First-principles data

compound	symmetry	system	method	remark	result
Heusler Co2FeSn	Fm-3m	-	DFT (PBEsol)	-	electronic DOS in a window of about ±0.2 eV centered on the Fermi energy 1.311 states/eV per atom; mean Fermi speed 1.907 10⁵ m/s; spin polarisation of the electronic states near the Fermi level -72.81 %; max. atomic spin moment m<sub>s</sub> 2.914 μB
Sc<sub>3</sub>Zn<sub>2</sub>Ga	P-3m1	(0001) biaxial strain, ε = +0.8%	DFT-LDA	-	electronic DOS in a window of about ±0.2 eV centered on the Fermi energy 0.837 states/eV per atom
Au<sub>2</sub>ZrAl	P4/mmm	-	PBEsol+SOC	doubtful	electronic DOS in a window of about ±0.2 eV centered on the Fermi energy 0.648 states/eV per atom
TiCuB	P-3m1	same cell size and shape as TiAuB	DFT-LDA	-	electronic DOS in a window of about ±0.2 eV centered on the Fermi energy 0.611 states/eV per atom
PtCu3	Pm-3m	+1.2% biaxial strain in the (001) plane	r2SCAN meta-GGA	-	electronic DOS in a window of about ±0.2 eV centered on the Fermi energy 0.440 states/eV per atom; E(ε) − E(0) 1.688 meV atom⁻¹; direction-averaged in-plane stress σ<sub>ip</sub> (positive for tension) 1.784 GPa
anti-CdI2-type Ti2O	P-3m1	+3% shear strain between [11-20] and [1-100]	DFT (PBEsol)	-	electronic DOS in a window of about ±0.2 eV centered on the Fermi energy 0.362 states/eV per atom; mean Fermi speed 3.644 10⁵ m/s; E(ε) − E(0) 4.346 meV atom⁻¹; shear stress component 3.917 GPa
YTaN<sub>2</sub>	P6<sub>3</sub>/mmc	-	HSE06 hybrid DFT	-	electronic DOS in a window of about ±0.2 eV centered on the Fermi energy 0.015 states/eV per atom; G<sub>H</sub> 184.8 GPa; Hill Young's modulus E<sub>H</sub> 450.8 GPa; second-order elastic constant C<sub>11</sub> 502.2 GPa; second-order elastic constant C<sub>12</sub> 147.6 GPa; second-order elastic constant C<sub>13</sub> 139.8 GPa
B19′ NiTi	-	+2% strain along the [100] axis, no transverse cell relaxation	HSE06 hybrid DFT	-	electronic DOS in a window of about ±0.2 eV centered on the Fermi energy 0.310 states/eV per atom; mean Fermi speed 3.889 10⁵ m/s; E(ε) − E(0) 4.094 meV atom⁻¹; axial stress under uniaxial loading (tensile positive) 4.631 GPa
TaNi3	P63/mmc	-	r²SCAN+rVV10	-	electronic DOS in a window of about ±0.2 eV centered on the Fermi energy 0.485 states/eV per atom
Sn<sub>2</sub>SSe<sub>2</sub>Te	P3m1	-	r2SCAN meta-GGA	-	electronic DOS in a window of about ±0.2 eV centered on the Fermi energy 0.181 states/eV per atom
Nb<sub>6</sub>AlSn	Pm-3	-	DFT (PBEsol)	-	electronic DOS in a window of about ±0.2 eV centered on the Fermi energy 1.423 states/eV per atom
TaTi2Ru3	P4/mmm	-	HSE06 hybrid DFT	-	electronic DOS in a window of about ±0.2 eV centered on the Fermi energy 0.246 states/eV per atom; G<sub>H</sub> 126.7 GPa; Hill Young's modulus E<sub>H</sub> 325.8 GPa; second-order elastic constant C<sub>11</sub> 456.9 GPa; second-order elastic constant C<sub>12</sub> 141.9 GPa; second-order elastic constant C<sub>13</sub> 153.4 GPa